Simulation summary

thermal ALD of Rh on Rh(111) from Rh(C2H4)2Cp, then CH3CH2OH, doses: 10 Pa for 2 s then 100 Pa for 10 s, with 5 s purges / a mean-field microkinetic model on r2SCAN+rVV10//rev-vdW-DF2 (worse than guessing on published processes) (remark: this model missed its lab check; the model has no sink for the precursor's carbon, so any that stays limits growth; the slab's lower magnetic state isn't used; no growth of Rh, with solid C favoured; that may be false, as this functional puts deposition too far uphill) / net Rh growth per cycle (100 °C) 0.00 atoms/nm² / net Rh growth per cycle (200 °C) 0.00 atoms/nm² / net Rh growth per cycle (300 °C) 0.00 atoms/nm² / net Rh growth per cycle (400 °C) 0.00 atoms/nm²